Task: estimate the GGA-PBEsol result for a neutral N vacancy (site 1 of 3) in HfNb5C3N3 [P3m1] (48-atom cell).
Answer: electronic density of states near the Fermi level (within about 0.4 eV) 0.391 states/eV per atom

Task: estimate the rVV10 result for a neutral Br-on-Sn antisite in Na2MnSnBr6 [R3] (40-atom cell).
Answer: net spin magnetisation per cell 17 μ_B and maximum atom-resolved spin moment 4.296 μ_B